Within r²SCAN+rVV10, polar orthorhombic (Pca21) ZrO2 with Sc on 12.5% of the cation sites and compensating vacancies on 3.12% of the O sites ((111) film at 0% biaxial strain, one quasi-random Zr28Sc4O62 cell, uniform polarization reversal with oxygen crossing the cation planes, through Pbcm) (remark: not checked against measurements; the polar phase is strongly distorted) is found to have an energy barrier for polarization reversal of 166.5 meV per formula unit, an energy of the polarization-reversed state with respect to the starting state, for a fixed dopant arrangement of 12.8 meV per formula unit, a ferroelectric polarization Ps along c, half of the total reversal 2P_s of 75.1 μC cm⁻² and an out-of-plane spontaneous polarization of 43.6 μC cm⁻².
Within DFT-HSE06, O-deficient site (V_O) with added N close to the a-HfO2/a-SiO2 interface (1.2 Å from interface 1 on the amorphous HfO2 side) (remark: one site in one model; a nearby site is lower; a lower state of another sort isn't counted; a lower structure may be missing; the passivant doesn't stay bonded at the defect; includes a wider rearrangement of the stack; an unsure charge correction; not checked against measurements) is found to have an Eb(N) at EF = EV of a-HfO2 (vs. free N atom, Eb > 0 means bound) of 7.73 eV.
Co (P63/mmc) (under a constant hydrostatic pressure of 8 GPa, in shear on (0001) along [1-100], other stresses relaxed, stress and strain counted from the hydrostatic state) was studied in RPBE, where its τ_true(γ = 9.5%) equals 6.41 GPa and its τ_true(γ = 10.5%) equals 5.99 GPa.
intermediate IM2 in the attack of NH3 on Si(OSiH3)3-OH (a molecular model of SiO2) leading to Si–O cleavage in water (3 further explicit waters, etchant at 1 mol/L, associative path; at this point: adduct) was studied in B3LYP-D4/C-PCM, where its Si–N bond distance (new bond) equals 1.752 Å and its angle subtended at the central atom by the added group and the leaving group equals 121 degrees.